DFT results

We ran PBEsol+D3 on a 2D sheet of ordered In0.5Ga0.5Se (space group Cm) (1 layer) (remark: doubtful) and found that its electron affinity (EA) is 3.45 eV.
When a (0001)-oriented β-Si3N4 surface (space group P63/m) (7.3 Å film) is calculated with PBE, the electron affinity (EA) is 3.88 eV. Experiment gives Si3N4 (amorphous) an electron affinity of 2.1 eV.